DFT results

compound & symmetry & system & theory & specific surface energy [J/m²] \\
\hline
CuAu-ordered GaSb$_{0.5}$As$_{0.5}$(113) surface & - & - & r2SCAN+rVV10 & 0.78 \\
RbBe$_{2}$(BO$_{3}$)F$_{2}$(10$\bar{1}$7) surface & R32 & - & DFT-r2SCAN & 0.55 \\
ordered Zr$_{0.5}$Ti$_{1.5}$Mn$_{3}$Co(20$\bar{2}$1) surface & P3m1 & - & DFT-r2SCAN & 2.05 \\
TbPtIn(10$\bar{1}$1) surface & P$\bar{6}$2m & - & DFT-r2SCAN & 1.27 \\
TlAgCd2Te3 & P63/mmc & (20-21) surface & r2SCAN+rVV10 & 0.32 \\
Nb$_{4}$V$_{3}$Mn$_{11}$(10$\bar{1}$3) surface & P$\bar{3}$m1 & - & DFT-PBEsol & 3.23 \\
Bi$_{4}$As$_{2}$Te$_{3}$(0001) surface & P$\bar{3}$m1 & - & r2SCAN+D4 & 0.13 \\
NiGa & P6/mmm & (10-10) surface, no spin & DFT-r2SCAN & 1.69 \\